First-principles data

We ran OFR2 on an indium-for-titanium substitution (In_Ti) in CdI2-type TiTe2 (substitution level 1/9) and found that its D(E) averaged from about 0.4 eV below to about 0.4 eV above EF is 0.482 states/eV per atom.
We ran SOGGA11 on a titanium-for-scandium substitution (Ti_Sc) (next to 2 Hf, 9 Sc and 1 Zr) in Sc8Hf2Zr (No. 2) (substitution level 1/24) and found that its D(E) averaged from about 0.4 eV below to about 0.4 eV above EF is 1.575 states/eV per atom.
When Fe5Ga3 (Cmmm) is calculated with DFT (r2SCAN) (remark: doubtful: it relaxed to a cell whose proportions differ from the given one's by over 8%), the D(E) averaged from about 0.4 eV below to about 0.4 eV above EF is 0.462 states/eV per atom, the electron spin polarization in an energy window around EF is -32.57 % and the largest local spin magnetic moment μ_spin is 2.774 μB.
When a gallium-for-magnesium substitution (Ga_Mg) in Mg6TiO8 (No. 225) (substitution level 1/24) is calculated with MS-B86bl, the total magnetic moment per cell is 1.002 μB and the largest local spin magnetic moment μ_spin is 0.380 μB.
When Ta4NbGe3(010) surface (No. 140) (film thickness 10.1 Å) is calculated with hybrid DFT (HSE06), the D(E) averaged from about 0.2 eV below to about 0.2 eV above EF is 0.555 states/eV per atom.
We ran hybrid DFT (HSE06) on MoIr8(100) surface (No. 139) (film thickness 8.1 Å) and found that its D(E) averaged from about 0.2 eV below to about 0.2 eV above EF is 0.712 states/eV per atom.
We ran SG4 on V3Mo2Rh(110) surface (No. 123) (film thickness 6.4 Å) and found that its D(E) averaged from about 0.2 eV below to about 0.2 eV above EF is 1.153 states/eV per atom.
We ran TASK on AgAlO2 (No. 122) and found that its theoretical band gap is 1.89 eV. Measurements on AgAlO2 (β, cristobalite type) find a band gap of 2.83 eV.
When La3Al4Ge2(010) surface (No. 12) (film thickness 4.3 Å) is calculated with DFT (r2SCAN), the D(E) averaged from about 0.2 eV below to about 0.2 eV above EF is 0.527 states/eV per atom.
We ran DFT (r2SCAN) on a germanium-for-antimony substitution (Ge_Sb) in half-Heusler ZrRuSb (substitution level 1/8) and found that its D(E) averaged from about 0.4 eV below to about 0.4 eV above EF is 1.087 states/eV per atom.
When KClF2 (No. 166) is calculated with hybrid DFT (HSE06), the atomic volume is 23.6 Å³ per atom.
When a sheet of HfSn3S5Se3 (Pm) (1 layer) is calculated with SCAN+rVV10 (remark: doubtful: it includes the strain energy of another functional's geometry), the enthalpy of formation is -0.67 eV atom⁻¹.
When a 2D sheet of Fe2Ga2S5 (No. 164) (2-layer) is calculated with DFT (r2SCAN) (remark: not the ground state), the largest local spin magnetic moment μ_spin is 3.565 μB.
When C substituting for O (site 1 of 2) in SrZrO3 (Pnma) (1 in 24) is calculated with DFT-PBEsol (remark: doubtful: two programs disagree under PBEsol), the largest local spin magnetic moment μ_spin is 1.091 μB.
We ran DFT (r2SCAN) on orthorhombic EuF3(100) surface (film thickness 9.9 Å) and found that its CBM depth below vacuum is 6.55 eV.
We ran DFT (r2SCAN) on an arsenic-for-sulfur substitution (As_S) (site 2 of 3) in ordered CdS0.75Te0.25 (No. 160) (substitution level 1/12) and found that its unit cell dimension a is 4.257 Å, its unit-cell parameter c is 42.53 Å, its average distance from the impurity site to the 4 nearest atoms is 2.559 Å and its volume change per atom is 0.621 %.
We ran DFT (LDA) on Au substituting for Zn in Li2ZnSnS4 (Pc) (25% Au) and found that its total magnetic moment per cell is 0.997 μB and its largest local spin magnetic moment μ_spin is 0.255 μB.
We ran DFT-PBEsol on PdAu3In3Sn3 (No. 156) and found that its wavenumber of the lowest-lying optical phonon at the Brillouin zone centre (negative if imaginary) is 33.59 cm-1.
We ran DFT (r2SCAN) on a neutral P interstitial in Y2Pt6P (C2/m) (36-atom cell) and found that its D(E) averaged from about 0.4 eV below to about 0.4 eV above EF is 0.386 states/eV per atom.
We ran HSE06+D3(BJ) on RhTeBr (No. 156) (remark: doubtful: it includes the strain energy of another functional's geometry) and found that its enthalpy of formation is -0.69 eV atom⁻¹.
We ran hybrid DFT (HSE06) on CoTi2Se4 (No. 12) and found that its theoretical band gap is 0.00 eV.
When a sulfur-for-oxygen substitution (S_O) (site 3 of 6) in BaV3O8 (No. 11) (substitution level 1/32) is calculated with DFT (r2SCAN), the substitution energy E_sub is 3.91 eV.
We ran hybrid DFT (HSE06) on a neutral arsenic-on-cadmium antisite defect (As_Cd) in Cs2SrCdAs2 (No. 115) (relative to the pure elements, supercell of 48 atoms) and found that its defect formation enthalpy ΔHf is 1.27 eV.
We ran GW (G0W0 from PBEsol) on BiTeO4 (No. 9) and found that its theoretical largest eigenvalue gap in the neighborhood of the Fermi level is 3.876 eV and its theoretical energy of the lowest unoccupied state relative to the highest occupied state is 3.876 eV.
When a neutral tin monovacancy (V_Sn) in Rb2ThSnS4 (No. 10) (relative to the pure elements, supercell of 32 atoms) is calculated with MACE-MPA-0 (machine-learned potential) (remark: doubtful), the defect formation enthalpy ΔHf is 1.01 eV.
We ran GAM on CePtSi (I41md) and found that its D(E) averaged from about 0.2 eV below to about 0.2 eV above EF is 3.634 states/eV per atom.
We ran hybrid DFT (HSE06) on a vanadium-for-chromium substitution in NaCrF6 (No. 148) (substitution level 1/4) and found that its total magnetic moment per cell is 3 μB and its largest local spin magnetic moment μ_spin is 0.910 μB.
When Rh3Ni7 (No. 12) is calculated with DFT-PBEsol, the polycrystalline longitudinal elastic wave velocity vl is 5.992 km s⁻¹, the polycrystalline transverse sound velocity is 3.187 km s⁻¹ and the Debye temperature from elastic constants is 470.1 K.
We ran DFT (r2SCAN) on a mercury-for-zinc substitution (Hg_Zn) (site 2 of 2) in Ba2Zn2PAsO (No. 8) (substitution level 1/8) and found that its theoretical largest eigenvalue gap in the neighborhood of the Fermi level is 1.041 eV and its theoretical energy of the lowest unoccupied state relative to the highest occupied state is 1.041 eV.
We ran PET-OMAD-S (machine-learned potential) on WMoRu6 (P-3m1) and found that its Voigt–Reuss–Hill shear modulus is 140.8 GPa, its E_Hill is 365.9 GPa, its single-crystal elastic constant C11 is 491.1 GPa, its single-crystal elastic constant C12 is 221.4 GPa, its single-crystal elastic constant C13 is 184.1 GPa and its single-crystal elastic constant C33 is 572.4 GPa.
When a neutral antimony-on-zirconium antisite defect (Sb_Zr) (8-fold site) in Zr5Sb3 (No. 193) (48-atom simulation cell, Sb-rich chemical potentials) is calculated with MACE-MPA-0 (machine-learned potential), the defect formation enthalpy ΔHf is 1.18 eV.
When CuAgCdSiTe4 (No. 5) is calculated with PBEsol+D3(BJ) (remark: doubtful: it includes the strain energy of another functional's geometry), the mixing energy relative to Cu2CdSiTe4 and Ag2CdSiTe4 in the I-42m structure is -1.174 meV/atom.